We ran r²SCAN+U on Mo₂GaO₆ [Pc] and found that its atomic volume is 10.9 Å^3/atom. When IrMnSr₂O₆ [Cmc2₁] is calculated with r²SCAN, the maximum magnetic moment on an individual atom is 2.46 μB, the μ_0M_s is 0.19 T and the energy change from FM to the most stable non-FM ordering is 30 meV per magnetic atom. When Zn₆Pd₂Rh₄Sr₃ [I4/mmm] is calculated with r²SCAN+rVV10, the density is 7.50 g/cm³, the cohesive energy E_c is 3.62 eV atom⁻¹ and the density of states at the Fermi level is 0.336 per eV per atom. When Rb2InAsCl6 [Fm-3m] is calculated with r²SCAN+rVV10, the density is 3.18 g/cm³, the energy above the convex hull of competing phases is 210 meV atom⁻¹ and the cohesive energy E_c is 3.00 eV atom⁻¹. When NiCo₂Fe [Pm3̄m] is calculated with r²SCAN, the maximum magnetic moment on an individual atom is 2.98 μB, the μ_0M_s is 1.91 T, the abs((N_↑ − N_↓)/(N_↑ + N_↓)) at E_F is 61 % and the energy change from FM to the most stable non-FM ordering is 151 meV per magnetic atom. We ran PBE on TmPt2Si2 [P4/nmm] and found that its density is 11.90 g/cm³, its energy above the convex hull of competing phases is -49 meV atom⁻¹ and its density of states at the Fermi level is 0.47 per eV per atom. When FeSO₄F [C2/c] (start: r²SCAN) is calculated with DFT (r²SCAN), the energy gap E_g of the r²SCAN calculation used as input to G₀W₀ is 1.95 eV. We ran PBE+D3 on C₄O₂N₄S₂ [C2/m] and found that its net spin moment is 0.00 μ_B/atom. When WZnTe₂Cl₂ [P3m1] is calculated with r²SCAN+D4, the density is 6.62 g/cm³ and the energy above the convex hull of competing phases is 37 meV atom⁻¹. When FeCrO3 [R-3] (double counting: following, kelvin: 600) is calculated with PBEsol+DMFT at 600 K, the percentage of magnetic-ion-derived states at the poorer edge of the DMFT gap E_g, reported as 0 if E_g is zero or set by a wide band is 18 %. When Ag2NbSbO6 [Imma] is calculated with HSE06, the calculated E_g (direct) is 2.86 eV. We ran HSE06 on ferroelectric TaLiO₃ [R3c] and found that its calculated E_g (direct) is 5.41 eV. Measurements on TaLiO3 (R3c) find a smallest direct gap of 4.9 eV (298 K). When TaCuAlH [P4/nmm] is calculated with r²SCAN, the density is 9.96 g/cm³, the cohesive energy E_c is 4.59 eV atom⁻¹ and the density of states at the Fermi level is 0.10 per eV per atom. We ran PBE on TaAg₂LiO₄ [C2/c] and found that its ΔE_f is -1.72 eV atom⁻¹. We ran r²SCAN+U on WScMn₂O₆ [P1] and found that its calculated E_g (direct) is 1.85 eV. When rock salt SrTe is calculated with r²SCAN+rVV10, the net spin moment is 0.00 μ_B/atom.